Computed values

* Ca3Ga3Si2TaO14 [P321], Cl substituting for O (next to 1 Ga and 1 Si), 1 in 28: SevenNet-0+D3(BJ) (machine-learned potential) substitutional energy 3.1 eV
* In2B2As3Sb(010) [Cm, No. 8], 7.4 Å thick film: EV93 theoretical E_g (direct) 0.777 eV
* CuWO4 [P21/c]: r²SCAN (remark: not the ground state) magnetization M 0.2 μ_B/atom
* BiInSe3(100) [Pnma, No. 62], 14.7 Å thick film: HISS (remark: doubtful: it includes the strain energy of another functional's geometry) surface energy γ 0.4 J/m^2
* Pd2TlSe3 [P-3m1], Cu substituting for Pd (6-fold site), 1 in 12: N12 substitutional energy 1.2 eV
* Cr4N(010) [Fdd2, No. 43], 6.9 Å thick film: HSE electronic density of states near the Fermi level (within about 0.2 eV) 0.496 states/eV per atom
* ordered HgS0.75Se0.25 [Pm, No. 6]: GGA-PBEsol atomic volume 26 Å³/atom
* SrNiGe2(11-20) [R-3m, No. 166], 6.0 Å thick film: r²SCAN+rVV10 (remark: doubtful) electronic density of states near the Fermi level (within about 0.2 eV) 0.540 states/eV per atom
* rock-salt yttrium mononitride: DD-RSH-CAM theoretical largest energy gap near the Fermi level 1.139 eV, theoretical HOMO-LUMO gap 1.139 eV [experiment: band gap 1.5 eV]
* FePd3(11-20) [R-3m, No. 166], 6.8 Å thick film: HSE theoretical electronic band gap 0.0 eV [experiment: bulk FePd3 (Pm-3m): band gap 0 eV (a metal, no gap)]
* Ga2AlNAs2 [Cm], (010) surface, 5.6 Å film: vdW-DF EA 4.4 eV
* magnesium sulphide [Pmmn, No. 59], Au substituting for Mg (site 2 of 2), 1 out of 24: GW (G₀W₀@r²SCAN) theoretical largest energy gap near the Fermi level 2.107 eV, theoretical HOMO-LUMO gap 1.945 eV
* Ti2CrCN2 [Immm], (001) surface, 13.3 Å film: HISS work function φ 3.2 eV
* MnRh2In [Fm-3m, No. 225]: r²SCAN+rVV10 (remark: not the ground state) electronic density of states near the Fermi level (within about 0.4 eV) 0.544 states/eV per atom, spin polarisation near the Fermi level 39.48 %, largest local spin magnetic moment μ_spin 4.041 μ_B
* CoInAgCu2 [Cmcm]: GGA-PBEsol magnetization M 0.3 μ_B/atom
* Ag5Al3(100) [C2/m, No. 12], 9.2 Å thick film: HSE electronic density of states near the Fermi level (within about 0.2 eV) 0.278 states/eV per atom